DFT results

compound & space group & lab value & theory & remark & result \\
\hline
Co2Ni3In & P4mm & - & r²SCAN & - & maximum magnetic moment on an individual atom 2.06 μB; net magnetization 0.75 T; absolute DOS spin polarization at E$_F$ 64 %; energy of the lowest non-ferromagnetic order relative to the ferromagnetic state 6 meV per magnetic atom \\
AgCu$_2$AsO$_4$ & P$\bar{1}$, triclinic & - & r2SCAN+rVV10 & the magnetic order is undecided & maximum magnetic moment on an individual atom 0.63 μB; net magnetization 0.00 T; absolute DOS spin polarization at E$_F$ 0.00 %; energy of the lowest non-ferromagnetic order relative to the ferromagnetic state -2 meV per magnetic atom \\
MnTa$_3$Nb$_8$V$_4$S$_8$ & P4mm, tetragonal & - & r2SCAN+rVV10 & the magnetic order is undecided & maximum magnetic moment on an individual atom 3.50 μB; net magnetization 0.00 T; absolute DOS spin polarization at E$_F$ 0.00 %; energy of the lowest non-ferromagnetic order relative to the ferromagnetic state -2.7 meV per magnetic atom \\
CoPd3Se & P21 & - & r²SCAN & - & maximum magnetic moment on an individual atom 1.88 μB; net magnetization 0.00 T; absolute DOS spin polarization at E$_F$ 0.00 %; energy of the lowest non-ferromagnetic order relative to the ferromagnetic state -23 meV per magnetic atom \\
Fe$_2$(S$_2$)(SO$_4$)$_2$·22H$_2$O & P$\bar{1}$, triclinic & - & r2SCAN+rVV10 & - & maximum magnetic moment on an individual atom 3.79 μB; net magnetization 0.00 T; energy of the lowest non-ferromagnetic order relative to the ferromagnetic state -81 meV per magnetic atom \\
Ba$_2$TiTaO$_6$ & P4/mmm, tetragonal & - & r²SCAN & - & maximum magnetic moment on an individual atom 0.41 μB; net magnetization 0.00 T; absolute DOS spin polarization at E$_F$ 0.00 %; energy of the lowest non-ferromagnetic order relative to the ferromagnetic state -19 meV per magnetic atom \\
Zn$_2$PdIrS$_5$ & C2, monoclinic & - & r2SCAN+rVV10 & the magnetic order is undecided & maximum magnetic moment on an individual atom 0.29 μB; net magnetization 0.02 T; absolute DOS spin polarization at E$_F$ 22 %; energy of the lowest non-ferromagnetic order relative to the ferromagnetic state 0.0 meV per magnetic atom \\
Nb6CrGa3N2 & R32 & - & r²SCAN & - & maximum magnetic moment on an individual atom 2.77 μB; net magnetization 0.00 T; absolute DOS spin polarization at E$_F$ 0.00 %; energy of the lowest non-ferromagnetic order relative to the ferromagnetic state -29.3 meV per magnetic atom \\
Y2Cr2S5 & P-1 & - & r2SCAN+rVV10 & - & maximum magnetic moment on an individual atom 3.39 μB; net magnetization 0.00 T; energy of the lowest non-ferromagnetic order relative to the ferromagnetic state -33 meV per magnetic atom \\
NiPd$_2$Zn & I4/mmm, tetragonal & - & r²SCAN & - & maximum magnetic moment on an individual atom 0.92 μB; net magnetization 0.23 T; absolute DOS spin polarization at E$_F$ 75 %; energy of the lowest non-ferromagnetic order relative to the ferromagnetic state 13 meV per magnetic atom \\
TcMn$_4$Os$_5$ & P4/mmm, tetragonal & - & r²SCAN & - & maximum magnetic moment on an individual atom 3.20 μB; net magnetization 0.00 T; absolute DOS spin polarization at E$_F$ 0.00 %; energy of the lowest non-ferromagnetic order relative to the ferromagnetic state -123 meV per magnetic atom \\
GeTcO$_4$ & I4$_1$md, tetragonal & - & HSE & - & maximum magnetic moment on an individual atom 1.68 μB; net magnetization 0.00 T; energy of the lowest non-ferromagnetic order relative to the ferromagnetic state -100 meV per magnetic atom \\
AlNb3O6 & R-3 & - & r²SCAN & - & maximum magnetic moment on an individual atom 0.09 μB; net magnetization 0.00 T \\
Co$_6$Ni$_3$In$_{14}$ & C222, orthorhombic & - & DFT-LDA & the magnetic order is undecided & maximum magnetic moment on an individual atom 1.03 μB; net magnetization 0.00 T; absolute DOS spin polarization at E$_F$ 0.00 %; energy of the lowest non-ferromagnetic order relative to the ferromagnetic state -1 meV per magnetic atom \\
CoMnO$_3$ & R$\bar{3}$, rhombohedral & saturation magnetisation 0.161 T (ilmenite, 298 K) & r2SCAN+U & - & maximum magnetic moment on an individual atom 2.58 μB; net magnetization 0.00 T; energy of the lowest non-ferromagnetic order relative to the ferromagnetic state -52.4 meV per magnetic atom \\
FePtSi$_2$ & Pmn2$_1$, orthorhombic & - & GGA-PBEsol & the magnetic order is undecided & maximum magnetic moment on an individual atom 0.25 μB; net magnetization 0.00 T; absolute DOS spin polarization at E$_F$ 0.00 %; energy of the lowest non-ferromagnetic order relative to the ferromagnetic state -1 meV per magnetic atom \\
MnCoAl & Cmcm & - & r²SCAN & - & maximum magnetic moment on an individual atom 3.23 μB; net magnetization 0.00 T; absolute DOS spin polarization at E$_F$ 0.00 %; energy of the lowest non-ferromagnetic order relative to the ferromagnetic state -128 meV per magnetic atom \\
Ni$_2$MoO$_5$ & P$\bar{1}$, triclinic & - & r2SCAN+U & - & maximum magnetic moment on an individual atom 1.67 μB; net magnetization 0.00 T; energy of the lowest non-ferromagnetic order relative to the ferromagnetic state -6 meV per magnetic atom \\
TiRu$_3$O$_6$ & P$\bar{1}$, triclinic & - & r2SCAN+U & - & maximum magnetic moment on an individual atom 0.76 μB; net magnetization 0.00 T; absolute DOS spin polarization at E$_F$ 0.00 % \\
Gd$_3$O$_4$ & Pnma, orthorhombic & - & r²SCAN & - & maximum magnetic moment on an individual atom 6.99 μB; net magnetization 0.00 T; energy of the lowest non-ferromagnetic order relative to the ferromagnetic state -33 meV per magnetic atom \\
Li$_2$Cu$_2$O$_3$ & Ama2, orthorhombic & - & r²SCAN & the magnetic order is undecided & maximum magnetic moment on an individual atom 0.47 μB; net magnetization 0.10 T; absolute DOS spin polarization at E$_F$ 70 %; energy of the lowest non-ferromagnetic order relative to the ferromagnetic state 0.0 meV per magnetic atom \\
Lu$_2$RuO$_6$ & Pbca, orthorhombic & - & r²SCAN & - & maximum magnetic moment on an individual atom 0.90 μB; net magnetization 0.00 T; energy of the lowest non-ferromagnetic order relative to the ferromagnetic state -12 meV per magnetic atom \\
V$_3$W$_5$Cu$_2$ & P2$_1$/m, monoclinic & - & r²SCAN & the magnetic order is undecided & maximum magnetic moment on an individual atom 1.30 μB; net magnetization 0.03 T; absolute DOS spin polarization at E$_F$ 1 % \\
Ag$_4$MnO$_3$S & P1, triclinic & - & r2SCAN+rVV10 & the magnetic order is undecided & maximum magnetic moment on an individual atom 4.22 μB; net magnetization 0.02 T; absolute DOS spin polarization at E$_F$ 5 %; energy of the lowest non-ferromagnetic order relative to the ferromagnetic state -51 meV per magnetic atom \\